Relaxed structures from a DFT study of these cases:
- a regular C-C bond with added S near the interface of SiO2 on the polar faces of 4H-SiC (model 4)
- a regular C-C bond near the interface of SiO2 on the polar faces of 4H-SiC (model 4)

They can include metastable forms and reference structures, such as a clean host or a free molecule. Learned potentials proposed many of the starting structures, and made any amorphous part.

A periodic cell (C92H8O62SSi118, charge +2), relaxed in r2SCAN:
281
Lattice="11.0972 0 0 -0.4268 11.089 0 -0.2095 -0.4619 25.8273" pbc="T T T"
C 8.888 4.115 0.64
C 10.214 9.21 0.559
C 1.647 0.387 0.709
C 9.741 1.116 0.717
C 6.715 1.909 0.683
C 0.764 3.323 0.711
C 7.178 9.955 0.686
C 4.182 10.66 0.74
C 3.772 2.568 0.828
C 5.925 4.708 0.807
C 2.95 5.528 0.779
C -0.04 6.272 0.763
C 8.049 7.025 0.788
C 5.074 7.73 0.825
C 2.184 8.555 0.764
Si 6.318 0.145 1.248
Si 0.354 1.602 1.338
Si 8.454 2.366 1.288
Si 2.481 3.811 1.349
Si 10.596 4.562 1.335
Si 1.683 6.782 1.299
Si 9.772 7.514 1.304
Si 0.807 9.742 1.306
Si 8.922 10.453 1.253
Si 3.351 0.835 1.369
Si 7.631 5.297 1.365
Si 4.649 5.999 1.356
Si 6.774 8.231 1.378
Si 5.449 3.049 1.509
Si 3.845 8.966 1.508
C 6.355 0.122 3.196
C 0.369 1.593 3.235
C 8.476 2.343 3.211
C 10.608 4.551 3.237
C 1.669 6.785 3.221
C 9.77 7.518 3.218
C 0.802 9.72 3.216
C 8.917 10.456 3.184
C 3.36 0.841 3.267
C 5.482 3.053 3.349
C 2.496 3.807 3.257
C 7.63 5.287 3.263
C 4.662 6.011 3.265
C 6.782 8.25 3.267
C 3.816 8.981 3.348
Si 9.756 1.099 3.831
Si -0.047 6.285 3.837
Si 10.19 9.234 3.84
Si 7.209 9.98 3.837
Si 1.648 0.358 3.858
Si 6.785 1.826 3.876
Si 3.765 2.568 3.903
Si 0.789 3.318 3.861
Si 8.909 4.055 3.863
Si 5.93 4.791 3.902
Si 2.938 5.536 3.856
Si 8.068 7.018 3.863
Si 5.091 7.736 3.905
Si 2.082 8.493 3.874
Si 4.236 10.722 3.886
C 9.76 1.098 5.744
C -0.051 6.278 5.742
C 10.191 9.238 5.743
C 7.208 9.978 5.748
C 1.654 0.362 5.76
C 6.786 1.83 5.778
C 3.783 2.572 5.79
C 0.794 3.315 5.759
C 8.912 4.049 5.763
C 5.931 4.792 5.789
C 2.937 5.536 5.757
C 8.062 7.013 5.761
C 5.081 7.747 5.789
C 2.08 8.497 5.767
C 4.231 10.719 5.78
Si 8.064 0.602 6.391
Si 5.077 1.347 6.407
Si 2.074 2.091 6.391
Si 10.189 2.819 6.385
Si 7.212 3.556 6.398
Si 4.216 4.301 6.386
Si 1.225 5.043 6.365
Si 9.34 5.778 6.372
Si 6.356 6.516 6.397
Si 3.364 7.26 6.383
Si 0.37 8.004 6.371
Si 8.485 8.743 6.371
Si 5.509 9.48 6.393
Si 2.516 10.225 6.381
Si 10.616 10.962 6.371
C -0.047 -0.119 8.279
C 8.066 0.602 8.304
C 5.08 1.343 8.325
C 2.082 2.103 8.299
C 10.191 2.819 8.308
C 7.213 3.555 8.31
C 4.218 4.296 8.288
C 1.225 5.044 8.265
C 9.334 5.776 8.275
C 6.344 6.513 8.293
C 3.362 7.259 8.286
C 0.37 8.006 8.277
C 8.484 8.741 8.278
C 5.51 9.477 8.305
C 2.52 10.228 8.286
Si 1.664 0.376 8.885
Si 9.767 1.091 8.924
Si 6.794 1.831 8.928
Si 3.794 2.579 8.907
Si 0.797 3.337 8.907
Si 8.92 4.058 8.918
Si 5.924 4.786 8.899
Si 2.933 5.526 8.873
Si -0.057 6.272 8.868
Si 8.05 7.01 8.879
Si 5.069 7.752 8.905
Si 2.084 8.5 8.878
Si 10.19 9.248 8.881
Si 7.219 9.969 8.922
Si 4.228 10.698 8.923
C 1.676 0.395 10.779
C 9.769 1.087 10.846
C 6.805 1.825 10.846
C 3.802 2.572 10.842
C 0.791 3.351 10.835
C 8.919 4.064 10.839
C 5.913 4.776 10.804
C 2.929 5.518 10.768
C -0.059 6.277 10.755
C 8.041 7.007 10.76
C 5.066 7.745 10.812
C 2.082 8.503 10.769
C 10.197 9.258 10.773
C 7.223 9.967 10.838
C 4.235 10.683 10.849
Si 1.648 6.77 11.333
Si 9.757 7.521 11.322
Si 3.389 0.841 11.408
Si 0.38 1.613 11.41
Si 5.516 3.048 11.421
Si 2.514 3.803 11.414
Si 7.612 5.29 11.41
Si 4.625 6.015 11.388
Si 6.784 8.241 11.421
Si 0.814 9.761 11.363
Si 6.378 0.097 11.479
Si 8.516 2.338 11.476
Si 10.607 4.603 11.474
Si 3.769 8.945 11.46
Si 8.925 10.439 11.498
C 9.733 7.542 13.144
C 1.627 6.79 13.176
C 0.839 9.841 13.225
C 3.464 0.771 13.349
C 0.398 1.657 13.283
C 7.548 5.286 13.306
C 4.572 5.978 13.273
C 6.782 8.225 13.321
C 6.387 0.085 13.401
C 8.571 2.35 13.409
C 5.591 2.98 13.364
C 2.391 3.893 13.364
C 3.746 8.87 13.436
C 10.553 4.687 13.489
C 8.936 10.411 13.533
Si 8.104 7.02 13.834
Si 1.663 0.426 13.911
Si 5.842 4.797 13.94
Si 2.863 5.722 13.936
Si 5.112 7.66 13.932
Si 10.335 9.123 13.947
Si 9.826 1.076 14.005
Si 6.941 1.783 14.044
Si 0.593 3.364 14.03
Si 8.821 4.132 14.036
Si -0.044 6.536 13.953
Si 1.877 8.474 13.959
Si 4.271 10.543 13.993
Si 7.174 9.9 14.084
S 4.301 2.088 14.237
C 3.059 3.27 14.376
C 0.361 8.046 15.176
H 2.846 3.453 15.424
O 8.45 6.965 15.44
O 1.578 0.605 15.547
O 2.777 5.681 15.548
O 5.384 7.468 15.544
O 10.073 1.106 15.639
O 5.596 4.879 15.556
O 4.274 10.478 15.622
O 7.068 1.883 15.659
O 0.651 3.102 15.656
O 8.58 4.343 15.657
O 6.814 9.812 15.708
Si 0.424 1.564 16.234
H 0.338 8.097 16.258
Si 8.466 5.741 16.515
Si 5.605 6.201 16.551
Si 5.493 10.125 16.653
Si 2.895 5.587 17.182
Si 6.764 1.808 17.256
O 7.046 6.007 17.302
O 9.8 5.73 17.4
O 6.247 0.325 17.546
O 5.54 2.824 17.522
O 4.317 6.319 17.53
O 1.433 6.125 17.599
O 0.547 1.485 17.802
O 3.242 4.112 17.759
O 4.928 9.13 17.808
O 8.035 1.985 18.241
Si -0.047 6.225 18.293
Si 4.48 3.411 18.597
O -0.391 7.781 18.587
O 10.488 10.395 19.151
Si 0.233 0.88 19.278
Si 4.589 9.604 19.349
O 3.942 -0.272 19.424
O 3.711 2.28 19.402
O 5.394 4.301 19.611
O 0.019 5.247 19.591
Si -0.03 8.964 19.642
Si 8.504 1.976 19.82
O 1.576 9.003 19.754
O 10.124 1.796 19.857
O 5.957 10.021 20.033
O 1.598 0.929 20.133
Si 3.218 0.965 20.17
O 2.233 6.47 20.243
O 4.019 8.362 20.219
O 7.918 3.4 20.365
Si 2.513 8.023 20.645
O 7.956 0.775 20.765
Si 6.43 3.905 20.825
Si 1.071 5.457 20.794
O 8.261 9.287 20.946
O 10.578 8.493 21.107
Si 7.072 10.354 21.116
O 1.807 4.154 21.414
O 5.798 2.608 21.544
O 3.673 1.091 21.724
O 8.568 6.752 21.713
O 6.522 5.16 21.832
Si 9.149 8.259 21.811
O 0.386 6.181 22.064
O 2.129 8.218 22.219
Si 4.588 2.17 22.502
O 6.558 10.078 22.626
Si 7.476 6.105 22.732
O 3.806 3.519 22.935
Si 2.458 4.372 22.909
Si 1.39 7.026 23.057
O 2.619 5.955 23.307
O 6.627 7.374 23.366
O 9.182 8.551 23.417
Si 6.246 8.938 23.741
O 5.221 1.543 23.862
O 8.217 5.165 23.869
O 4.638 9.029 23.949
O 7.665 2.54 24.044
O 2.97 -0.342 24.139
O 0.984 1.427 24.106
O 10.132 3.276 24.087
O 1.499 3.916 24.099
O -0.021 10.054 24.075
O 0.33 7.464 24.2
Si 10.371 8.678 24.522
Si 8.655 3.733 24.567
Si 1.471 0.002 24.675
Si 0.477 2.846 24.689
Si 6.28 2.271 24.852
Si 3.466 9.626 24.872
O 7.044 9.446 25.061
O 5.746 3.829 25.216
O 2.456 8.326 25.202
H 9.539 0.663 25.444
H 2.777 5.076 25.516
H -0.254 5.793 25.495
H 7.8 6.563 25.524
H 3.628 2.118 25.561
H 4.806 7.274 25.56

A periodic cell (C92H8O62SSi118, charge +2), relaxed in r2SCAN:
281
Lattice="11.0972 0 0 -0.4268 11.089 0 -0.2095 -0.4619 25.8273" pbc="T T T"
C 8.884 4.116 0.647
C 10.211 9.208 0.554
C 1.642 0.388 0.708
C 9.735 1.119 0.716
C 6.713 1.914 0.69
C 0.761 3.325 0.709
C 7.173 9.96 0.68
C 4.178 10.662 0.741
C 3.767 2.571 0.828
C 5.92 4.712 0.809
C 2.943 5.53 0.778
C -0.047 6.274 0.762
C 8.042 7.028 0.79
C 5.067 7.733 0.825
C 2.18 8.557 0.762
Si 6.313 0.149 1.248
Si 8.917 10.454 1.248
Si 0.349 1.603 1.336
Si 8.45 2.368 1.293
Si 2.476 3.813 1.349
Si 10.592 4.564 1.336
Si 1.676 6.784 1.298
Si 9.765 7.515 1.303
Si 0.801 9.743 1.304
Si 3.346 0.838 1.368
Si 7.625 5.301 1.367
Si 4.642 6.003 1.356
Si 6.766 8.235 1.377
Si 5.443 3.053 1.511
Si 3.839 8.968 1.509
C 6.344 0.126 3.196
C 0.358 1.595 3.232
C 8.465 2.347 3.212
C 10.598 4.554 3.236
C 1.657 6.787 3.22
C 9.758 7.52 3.217
C 0.79 9.722 3.214
C 8.906 10.458 3.18
C 3.349 0.844 3.265
C 2.486 3.81 3.255
C 7.619 5.292 3.263
C 4.651 6.015 3.266
C 6.77 8.254 3.267
C 3.804 8.983 3.349
C 5.472 3.058 3.35
Si 9.743 1.101 3.827
Si -0.059 6.288 3.837
Si 10.177 9.235 3.837
Si 7.196 9.984 3.837
Si 1.636 0.359 3.855
Si 6.774 1.831 3.876
Si 3.754 2.571 3.901
Si 0.778 3.321 3.858
Si 8.897 4.06 3.863
Si 5.919 4.796 3.903
Si 2.927 5.539 3.856
Si 8.055 7.022 3.864
Si 5.08 7.74 3.908
Si 2.07 8.495 3.873
Si 4.224 10.725 3.885
C 9.739 1.1 5.737
C -0.066 6.281 5.741
C 10.173 9.239 5.739
C 7.189 9.984 5.749
C 1.637 0.363 5.755
C 6.769 1.837 5.777
C 3.768 2.576 5.788
C 0.778 3.318 5.755
C 8.895 4.055 5.761
C 5.917 4.797 5.789
C 2.923 5.539 5.755
C 8.045 7.018 5.764
C 5.065 7.751 5.793
C 2.064 8.498 5.766
C 4.214 10.723 5.779
Si 8.042 0.609 6.392
Si 5.062 1.35 6.404
Si 2.058 2.092 6.381
Si 10.169 2.821 6.376
Si 7.195 3.562 6.4
Si 4.202 4.306 6.384
Si 1.211 5.046 6.362
Si 9.325 5.783 6.373
Si 6.339 6.52 6.404
Si 3.348 7.262 6.384
Si 0.353 8.007 6.372
Si 8.465 8.749 6.37
Si 5.489 9.485 6.397
Si 2.498 10.225 6.378
Si 10.593 10.964 6.362
C 11.016 -0.118 8.264
C 8.031 0.613 8.307
C 5.061 1.347 8.319
C 2.062 2.101 8.285
C 10.164 2.818 8.289
C 7.193 3.564 8.315
C 4.206 4.301 8.284
C 1.21 5.044 8.262
C 9.318 5.783 8.277
C 6.323 6.519 8.306
C 3.345 7.259 8.287
C 0.35 8.009 8.278
C 8.456 8.751 8.275
C 5.481 9.485 8.315
C 2.496 10.227 8.284
Si 1.629 0.373 8.859
Si 9.734 1.094 8.914
Si 6.764 1.848 8.94
Si 3.779 2.583 8.886
Si 0.768 3.33 8.883
Si 8.906 4.062 8.915
Si 5.906 4.788 8.914
Si 2.919 5.524 8.874
Si -0.068 6.272 8.873
Si 8.032 7.02 8.879
Si 5.045 7.759 8.916
Si 2.066 8.495 8.883
Si 10.162 9.251 8.874
Si 7.19 9.98 8.927
Si 4.197 10.71 8.926
C 1.619 0.381 10.739
C 9.721 1.089 10.831
C 3.777 2.575 10.803
C 0.753 3.331 10.79
C 8.911 4.069 10.833
C 5.901 4.782 10.836
C 2.923 5.505 10.771
C -0.06 6.273 10.761
C 8.027 7.025 10.756
C 5.039 7.763 10.826
C 2.067 8.491 10.776
C 10.163 9.258 10.763
C 7.184 9.987 10.845
C 6.763 1.857 10.877
C 4.189 10.711 10.872
Si 9.752 7.518 11.318
Si 0.783 9.74 11.336
Si 3.3 0.864 11.361
Si 0.33 1.598 11.379
Si 2.463 3.775 11.351
Si 7.624 5.307 11.402
Si 4.616 6.028 11.408
Si 1.652 6.749 11.36
Si 6.761 8.256 11.428
Si 6.34 0.13 11.488
Si 8.489 2.355 11.481
Si 5.462 3.065 11.472
Si 10.609 4.59 11.471
Si 3.742 8.973 11.479
Si 8.893 10.445 11.5
C 9.776 7.524 13.139
C 0.325 1.595 13.247
C 1.713 6.684 13.214
C 0.826 9.769 13.187
C 3.275 1.009 13.316
C 2.529 3.608 13.28
C 7.659 5.344 13.28
C 4.617 6.026 13.291
C 6.774 8.254 13.328
C 6.344 0.16 13.4
C 8.553 2.38 13.411
C 10.648 4.629 13.501
C 3.725 8.991 13.468
C 8.907 10.413 13.545
C 5.643 3.129 13.565
C 3.258 2.407 13.711
Si 8.139 7.065 13.826
Si 1.543 0.354 13.857
Si 5.981 4.946 13.931
Si 2.944 5.466 13.902
Si 9.788 1.088 14.004
Si 0.737 3.264 13.971
Si 8.889 4.152 14.047
Si 0.01 6.491 13.951
Si 5.083 7.736 13.953
Si 1.897 8.421 13.951
Si 10.336 9.098 13.954
Si 4.192 10.744 13.984
Si 6.935 1.833 14.064
Si 7.131 9.938 14.076
S 4.414 2.848 14.934
C 0.378 8.023 15.169
H 4.723 1.601 15.401
O 8.449 7.026 15.437
O 1.482 0.433 15.501
O 5.818 5.068 15.549
O 2.853 5.396 15.52
O 10.055 1.188 15.635
O 0.862 3.001 15.598
O 5.334 7.594 15.575
O 4.247 10.735 15.634
O 7.094 1.872 15.689
O 8.602 4.404 15.66
O 6.751 9.879 15.696
Si 0.455 1.52 16.203
H 0.38 8.072 16.251
Si 8.479 5.81 16.523
Si 5.656 6.337 16.573
Si 5.454 10.217 16.649
Si 2.937 5.501 17.145
Si 6.836 1.833 17.297
O 9.829 5.772 17.387
O 7.092 6.159 17.358
O 5.629 2.884 17.543
O 1.477 6.083 17.528
O 4.322 6.312 17.49
O 6.26 0.37 17.592
O 0.575 1.454 17.775
O 4.874 9.189 17.765
O 3.293 4.095 17.861
O 8.109 1.995 18.267
Si 0.014 6.222 18.256
Si 4.558 3.426 18.65
O -0.297 7.782 18.568
O -0.562 10.39 19.163
Si 0.28 0.876 19.265
Si 4.608 9.6 19.342
O 3.843 2.25 19.434
O 3.967 -0.283 19.456
O 0.073 5.241 19.555
Si 0.019 8.956 19.642
O 5.472 4.311 19.659
O 1.62 9.018 19.781
O 10.181 1.787 19.873
Si 8.563 1.967 19.852
O 6.006 9.991 19.986
O 1.649 0.961 20.109
Si 3.264 0.967 20.189
O 2.267 6.471 20.227
O 4.061 8.348 20.211
O 7.975 3.381 20.417
Si 2.554 8.017 20.648
O 7.991 0.753 20.761
Si 1.109 5.452 20.772
Si 6.487 3.887 20.876
O 8.288 9.27 20.937
O -0.495 8.468 21.095
Si 7.095 10.331 21.096
O 1.844 4.151 21.4
O 5.838 2.586 21.573
O 3.69 1.086 21.75
O 8.584 6.74 21.721
Si 9.174 8.244 21.804
O 6.555 5.136 21.886
O 0.415 6.169 22.043
O 2.164 8.201 22.223
Si 4.611 2.164 22.518
O 6.556 10.059 22.598
Si 7.501 6.108 22.759
O 3.834 3.52 22.934
Si 2.478 4.362 22.903
Si 1.406 7.013 23.05
O 2.632 5.942 23.313
O 6.64 7.375 23.377
O 9.195 8.547 23.408
Si 6.248 8.94 23.736
O 5.229 1.536 23.882
O 8.246 5.183 23.901
O 4.642 9.032 23.949
O 7.668 2.553 24.049
O 2.973 -0.338 24.142
O 0.97 1.417 24.105
O 10.137 3.28 24.09
O 1.514 3.894 24.084
O -0.006 10.04 24.07
O 0.337 7.45 24.186
Si 10.382 8.667 24.517
Si 8.663 3.737 24.579
Si 1.471 -0.002 24.675
Si 0.48 2.842 24.686
Si 6.286 2.276 24.863
Si 3.467 9.627 24.872
O 7.042 9.464 25.053
O 5.745 3.833 25.219
O 2.454 8.329 25.2
H 9.531 0.669 25.443
H 2.77 5.078 25.515
H -0.262 5.794 25.494
H 7.791 6.568 25.527
H 3.625 2.122 25.561
H 4.797 7.277 25.56

A periodic cell (C92H8O62SSi118, charge +1, net moment 1 μB), relaxed in r2SCAN:
281
Lattice="11.0972 0 0 -0.4268 11.089 0 -0.2095 -0.4619 25.8273" pbc="T T T"
C 8.885 4.115 0.639
C 10.212 9.211 0.557
C 1.646 0.388 0.708
C 9.739 1.117 0.716
C 6.711 1.909 0.68
C 0.762 3.324 0.709
C 7.177 9.955 0.687
C 4.18 10.66 0.739
C 3.769 2.568 0.827
C 5.922 4.708 0.806
C 2.948 5.527 0.778
C -0.042 6.273 0.761
C 8.047 7.025 0.787
C 5.072 7.729 0.825
C 2.183 8.555 0.762
Si 6.316 0.145 1.251
Si 0.352 1.602 1.34
Si 8.451 2.366 1.289
Si 10.594 4.562 1.336
Si 1.681 6.782 1.301
Si 9.771 7.515 1.304
Si 0.805 9.742 1.306
Si 8.92 10.454 1.256
Si 3.35 0.836 1.372
Si 2.48 3.811 1.352
Si 7.629 5.297 1.366
Si 4.646 5.999 1.359
Si 6.772 8.231 1.38
Si 5.447 3.049 1.511
Si 3.844 8.965 1.51
C 6.353 0.122 3.195
C 0.367 1.593 3.233
C 8.473 2.343 3.209
C 10.606 4.551 3.235
C 1.667 6.784 3.22
C 9.768 7.518 3.216
C 0.8 9.72 3.215
C 8.916 10.456 3.183
C 3.359 0.841 3.266
C 5.48 3.053 3.348
C 2.494 3.806 3.256
C 7.628 5.287 3.261
C 4.659 6.01 3.264
C 6.78 8.249 3.266
C 3.814 8.981 3.347
Si 9.754 1.099 3.834
Si -0.049 6.285 3.841
Si 10.188 9.234 3.843
Si 7.207 9.979 3.841
Si 1.647 0.358 3.862
Si 6.783 1.826 3.88
Si 3.763 2.567 3.908
Si 0.787 3.318 3.865
Si 8.907 4.054 3.867
Si 5.928 4.791 3.906
Si 2.936 5.535 3.861
Si 8.066 7.018 3.866
Si 5.089 7.736 3.909
Si 2.081 8.493 3.877
Si 4.234 10.722 3.89
C 9.758 1.098 5.742
C -0.053 6.277 5.74
C 10.189 9.238 5.74
C 7.207 9.978 5.745
C 1.653 0.362 5.758
C 6.784 1.829 5.777
C 3.78 2.572 5.79
C 0.792 3.315 5.758
C 8.91 4.048 5.761
C 5.928 4.791 5.788
C 2.935 5.535 5.756
C 8.06 7.013 5.759
C 5.079 7.746 5.787
C 2.078 8.497 5.764
C 4.23 10.72 5.779
Si 8.062 0.602 6.396
Si 5.074 1.348 6.416
Si 2.073 2.091 6.399
Si 10.188 2.819 6.391
Si 7.21 3.556 6.403
Si 4.213 4.3 6.395
Si 1.224 5.042 6.372
Si 9.338 5.776 6.375
Si 6.354 6.515 6.402
Si 3.362 7.259 6.388
Si 0.369 8.004 6.375
Si 8.484 8.743 6.375
Si 5.507 9.479 6.397
Si 2.514 10.224 6.386
Si 10.614 10.962 6.375
C -0.048 -0.12 8.277
C 8.064 0.601 8.3
C 5.076 1.345 8.327
C 2.08 2.103 8.3
C 10.191 2.818 8.306
C 7.211 3.554 8.307
C 4.216 4.295 8.29
C 1.224 5.043 8.265
C 9.332 5.774 8.272
C 6.342 6.511 8.291
C 3.361 7.257 8.284
C 0.37 8.005 8.273
C 8.483 8.74 8.275
C 5.509 9.476 8.302
C 2.519 10.228 8.283
Si 1.664 0.376 8.892
Si 9.766 1.09 8.929
Si 6.792 1.83 8.934
Si 3.788 2.582 8.928
Si 0.796 3.336 8.922
Si 8.918 4.056 8.923
Si 5.921 4.783 8.907
Si 2.931 5.523 8.889
Si -0.058 6.27 8.873
Si 8.048 7.008 8.882
Si 5.067 7.75 8.91
Si 2.084 8.5 8.882
Si 10.19 9.248 8.885
Si 7.218 9.968 8.925
Si 4.227 10.698 8.929
C 1.678 0.394 10.776
C 9.768 1.085 10.842
C 6.803 1.823 10.841
C 0.791 3.351 10.835
C 8.916 4.062 10.834
C 5.911 4.772 10.802
C 2.926 5.513 10.771
C -0.06 6.276 10.75
C 8.04 7.005 10.757
C 5.065 7.742 10.809
C 2.083 8.504 10.763
C 10.198 9.257 10.77
C 7.223 9.965 10.833
C 4.235 10.682 10.844
C 3.794 2.577 10.856
Si 1.649 6.771 11.337
Si 9.758 7.519 11.322
Si 3.391 0.841 11.421
Si 0.381 1.613 11.417
Si 5.514 3.043 11.434
Si 7.609 5.286 11.414
Si 4.622 6.01 11.397
Si 6.782 8.239 11.423
Si 0.816 9.761 11.367
Si 6.377 0.096 11.479
Si 8.515 2.337 11.478
Si 2.502 3.809 11.473
Si 10.604 4.601 11.482
Si 3.769 8.944 11.463
Si 8.926 10.438 11.501
C 9.734 7.54 13.139
C 1.63 6.805 13.17
C 0.841 9.843 13.223
C 3.471 0.763 13.348
C 0.393 1.644 13.281
C 7.545 5.282 13.303
C 4.578 5.98 13.273
C 6.782 8.223 13.318
C 6.391 0.081 13.396
C 8.571 2.346 13.404
C 5.598 2.97 13.363
C 2.352 3.931 13.406
C 3.752 8.869 13.43
C 10.542 4.68 13.479
C 8.935 10.407 13.526
Si 8.104 7.015 13.825
Si 1.671 0.434 13.909
Si 5.832 4.786 13.935
Si 2.849 5.669 13.902
Si -0.036 6.525 13.937
Si 5.109 7.652 13.928
Si 1.878 8.47 13.948
Si 10.34 9.121 13.942
Si 9.832 1.075 13.997
Si 6.935 1.787 14.031
Si 0.644 3.375 13.99
Si 8.828 4.133 14.026
Si 4.268 10.547 13.981
Si 7.177 9.899 14.075
S 4.277 2.109 14.25
C 3.084 3.26 14.461
C 0.36 8.043 15.169
O 8.447 6.97 15.433
O 1.563 0.592 15.547
H 2.871 3.425 15.504
O 2.787 5.73 15.532
O 5.392 7.482 15.545
O 10.062 1.095 15.636
O 0.622 3.107 15.632
O 5.629 4.89 15.558
O 4.276 10.468 15.614
O 7.069 1.883 15.652
O 8.585 4.346 15.653
O 6.824 9.818 15.706
Si 0.417 1.577 16.206
H 0.337 8.096 16.25
Si 8.47 5.744 16.503
Si 5.619 6.21 16.542
Si 5.496 10.126 16.638
Si 2.908 5.603 17.148
Si 6.76 1.809 17.242
O 7.059 6.02 17.307
O 9.806 5.743 17.394
O 6.239 0.327 17.538
O 5.545 2.832 17.526
O 4.333 6.321 17.528
O 1.45 6.142 17.602
O 0.539 1.5 17.783
O 3.241 4.131 17.759
O 4.937 9.137 17.81
O 8.026 1.978 18.242
Si -0.036 6.236 18.272
Si 4.479 3.43 18.583
O -0.384 7.79 18.586
O 10.487 10.407 19.147
Si 0.232 0.897 19.253
Si 4.586 9.626 19.337
O 3.931 -0.257 19.406
O 3.715 2.302 19.404
O 5.394 4.313 19.611
O 0.027 5.264 19.581
Si -0.031 8.976 19.634
O 10.125 1.807 19.849
Si 8.504 1.978 19.812
O 1.573 9.019 19.762
O 5.939 10.062 20.043
O 1.594 0.948 20.118
Si 3.214 0.983 20.153
O 4.02 8.389 20.223
O 2.244 6.485 20.25
O 7.916 3.401 20.365
Si 2.516 8.041 20.646
O 7.974 0.78 20.777
Si 6.429 3.91 20.817
Si 1.076 5.473 20.782
O 8.237 9.275 20.939
O 10.57 8.511 21.103
Si 7.068 10.364 21.116
O 1.805 4.167 21.408
O 5.795 2.618 21.547
O 3.669 1.097 21.713
O 8.576 6.752 21.718
O 6.526 5.163 21.83
Si 9.145 8.265 21.804
O 0.387 6.194 22.055
O 2.131 8.23 22.223
Si 4.58 2.175 22.495
O 6.562 10.085 22.63
Si 7.479 6.105 22.73
O 3.794 3.52 22.937
Si 2.45 4.379 22.903
Si 1.388 7.035 23.052
O 2.615 5.961 23.306
O 6.63 7.376 23.363
O 9.179 8.563 23.411
Si 6.248 8.941 23.74
O 5.213 1.548 23.857
O 8.217 5.164 23.869
O 4.64 9.03 23.949
O 7.658 2.541 24.043
O 2.97 -0.344 24.138
O 0.994 1.433 24.106
O 10.126 3.265 24.087
O 1.484 3.926 24.09
O -0.024 10.062 24.074
O 0.326 7.47 24.194
Si 10.367 8.684 24.519
Si 8.651 3.73 24.567
Si 1.472 0.004 24.676
Si 0.475 2.848 24.688
Si 6.273 2.271 24.85
Si 3.466 9.625 24.872
O 7.044 9.445 25.062
O 5.741 3.83 25.215
O 2.455 8.326 25.2
H 9.537 0.663 25.443
H 2.776 5.074 25.515
H -0.255 5.794 25.493
H 7.797 6.563 25.523
H 3.625 2.118 25.56
H 4.804 7.273 25.559
